Q: What does HSE06 give for a (11-20)-oriented surface of LuCuO2 (R-3m, no. 166) (6.8 Å slab)?
A: The surface formation energy is 1.04 J m-2.

Task: estimate the PBEsol result for P substituting for N (P_N) in potassium nitride (P63/mcm, no. 193) (1 out of 6).
Answer: substitution energy -1.75 eV

Q: What does PET-OMAD-S (machine-learned potential) give for LaYAlGa (I-4m2)?
A: The cell volume per atom is 24.0 Å³/atom.

Task: estimate the DD-r2SCANH result for a neutral O monovacancy (V_O) (site 3 of 3) in GeAl2O4 (Ama2, no. 40) (42 atoms per supercell).
Answer: calculated largest gap near E_F 5.150 eV and calculated HOMO-LUMO gap 5.150 eV

Q: What does PBEsol give for a neutral Mo-on-Cr antisite in Mo7Cr (R-3m) (32-atom cell, Cr-rich)?
A: The energy of formation is -0.32 eV.

Task: estimate the rev-vdW-DF2 result for a neutral Te interstitial (Te_i) in BaSn2Te3 (Pmc21, no. 26) (24-atom simulation cell, with respect to the elemental phases) (remark: doubtful: it includes the strain energy of another functional's geometry).
Answer: energy of formation 1.02 eV

Task: estimate the r2SCAN result for a (1 0 1)-oriented surface of Ti2Te (I4/mmm, no. 139) (13.0 Å slab).
Answer: density of electronic states g(E) within roughly 0.2 eV on either side of the Fermi level 1.189 states/eV per atom

Q: What does r2SCAN give for the neutral H interstitial (H_i) in BeHg3S4 (Cm, no. 8) (32 atoms per supercell)?
A: The maximum atomic displacement in the host lattice is 0.833 angstrom.

Task: estimate the PBEsol result for a (0 1 0)-oriented surface of MnNi5 (Cmmm, no. 65) (15.7 Å slab).
Answer: mean nearest-neighbour distance 2.433 angstrom, film thickness measured between the outermost atomic centers 13.83 angstrom and shortest interatomic distance d_min 2.404 angstrom

Task: estimate the PBEsol result for a (11-20)-oriented surface of titanium monoselenide (P-6m2, no. 187) (6.7 Å slab).
Answer: ionization potential (IP) 3.93 eV

Q: What does BEEF-vdW give for S substituting for Se (S_Se) in MoCu3Se4 (P-43m, no. 215) (1 out of 16) (remark: doubtful: it includes the strain energy of another functional's geometry)?
A: The substitution energy is -0.29 eV.

Q: What does SG4 give for Cd substituting for Ca (Cd_Ca) in Ca2MgPd3Sb4 (P-4m2, no. 115) (1 out of 8) (remark: doubtful: it includes the strain energy of another functional's geometry)?
A: The substitution energy is 2.82 eV.

Task: estimate the HSE06 result for a (11-20)-oriented surface of PdAg5Sn2 (P3m1, no. 156) (7.7 Å slab).
Answer: calculated band gap E_g 0.00 eV

Task: estimate the HSE06 result for a (11-20)-oriented surface of CaRuGa2 (R-3m, no. 166) (6.3 Å slab) (remark: doubtful: it includes the strain energy of another functional's geometry).
Answer: surface formation energy 1.33 J m-2

Task: estimate the vdW-DF result for Fe substituting for Ni (Fe_Ni) in CoNiAl6 (P-6m2, no. 187) (1 out of 4).
Answer: density of electronic states g(E) within roughly 0.4 eV on either side of the Fermi level 0.292 states/eV per atom

Q: What does PBEsol give for PtPdTe3Se (P3m1) (remark: doubtful: it includes the strain energy of another functional's geometry)?
A: The ΔE_f is -0.34 eV/atom.

Q: What does HSE06 give for a (1 1 0)-oriented surface of Ti2NbIn (P4/mmm, no. 123) (7.1 Å slab)?
A: The density of electronic states g(E) within roughly 0.2 eV on either side of the Fermi level is 0.913 states/eV per atom.

Task: estimate the HSE06 result for a (11-20)-oriented surface of PbSnTe2 (R3m, no. 160) (4.4 Å slab).
Answer: ionization potential (IP) 5.11 eV

Task: estimate the PET-OMat-S (machine-learned potential) result for BaRhCoSn2 (P4/nmm, no. 129).
Answer: cell volume per atom 23.0 Å³/atom

Task: estimate the HSE06 result for a (0 1 0)-oriented surface of CsBC2F8 (P21/m, no. 11) (7.5 Å slab).
Answer: surface formation energy 0.07 J m-2

Q: What does r2SCAN+D3(BJ) give for the (001) surface of Y3Zn2Si4 (C2/m) (15.7 Å film)?
A: The surface formation energy is 1.43 J m-2.

Q: What does PBEsol give for the neutral H interstitial (H_i) in ScCoZn (P31m, no. 157) (27-atom simulation cell, with respect to the elemental phases)?
A: The energy of formation is -0.67 eV.

Task: estimate the LDA result for Zn substituting for Al in Ni2Cu3Al3 (P-62m) (1 in 9).
Answer: density of electronic states g(E) within roughly 0.4 eV on either side of the Fermi level 0.325 states/eV per atom

Task: estimate the PET-OMAD-S (machine-learned potential) result for B20 RuGe.
Answer: ΔE_f -0.33 eV/atom

Task: estimate the r2SCAN+SOC result for the (110) surface of Ta2Se3 (P21/m) (11.9 Å film) (remark: doubtful: the gap is so narrow that the bands may be crossed or inverted).
Answer: calculated band gap E_g 0.07 eV

Task: estimate the LMBJ result for zinc metasilicate (Amm2, no. 38).
Answer: calculated band gap E_g 5.40 eV

Task: estimate the r2SCAN result for a neutral Pt monovacancy (V_Pt) in Pt3Cu5 (R-3m, no. 166) (32 atoms per supercell).
Answer: density of electronic states g(E) within roughly 0.4 eV on either side of the Fermi level 0.498 states/eV per atom

Q: What does r2SCAN give for the (110) surface of Ba2CaSeO6 (Fm-3m) (8.7 Å film)?
A: The ionization potential (IP) is 5.22 eV.

Task: estimate the rVV10 result for P substituting for Se (P_Se) in HfSeTe (C2/m, no. 12) (1 out of 12).
Answer: density of electronic states g(E) within roughly 0.4 eV on either side of the Fermi level 0.188 states/eV per atom

Q: What does r2SCAN give for Zr substituting for Pt (Zr_Pt) (10-fold site) in Pt3Ge2 (Cmcm, no. 63) (1 out of 18)?
A: The lattice parameter a is 3.506 angstrom, the unit-cell parameter b is 12.32 angstrom, the lattice parameter c is 7.627 angstrom, the average of the 10 shortest interatomic distances from the doping site is 2.832 angstrom and the volume change per atom is 1.640 %.

Task: estimate the HSE06+D3(BJ) result for niobium triselenide (P21/m, no. 11).
Answer: density of electronic states g(E) within roughly 0.4 eV on either side of the Fermi level 0.227 states/eV per atom

Q: What does vdW-DF3-opt1 give for TaPd6Cu5 (Cmmm, no. 65) (remark: doubtful: it includes the strain energy of another functional's geometry)?
A: The ΔE_f is -0.25 eV/atom.